Calculated properties

formula	case	method	remark	result
SiMeCl3 adsorbed on bare C54-TiSi2(001)	molecular adsorption, coverage 0.64 nm⁻²	r2SCAN+rVV10	the thin slab distorts; the surface is metastable, as it has a lower form; at best metastable, as a reacted form is lower in r2SCAN+rVV10	shortest bond from adsorbate Cl to surface Ti 2.79 Å; largest change in Si-Cl bond length on adsorption 0.039 Å; largest change in Si-C bond length on adsorption -0.006 Å; largest change in C-H bond length on adsorption 0.002 Å
atomic Cl adsorbed on TiN(111), with a full layer of O in the places of the next N	surface coverage 1.08 /nm²	rev-vdW-DF2	an idealized termination; a bond of the surface opens	shortest bond from adsorbate Cl to surface Ti 2.20 Å
SiMe2Cl2 adsorbed on hydroxylated anatase TiO2(001), with 4.7 terminal OH per nm²	coverage 0.78 per nm², intact	r2SCAN+rVV10	the real surface's reconstruction is left out	shortest bond from adsorbate Cl to surface Ti 2.48 Å; shortest bond from adsorbate Si to surface O 1.68 Å; shortest hydrogen bond (O-H···Cl, from the surface's H to the acceptor) 2.25 Å; largest change in Si-Cl bond length on adsorption 0.306 Å; largest change in Si-C bond length on adsorption 0.013 Å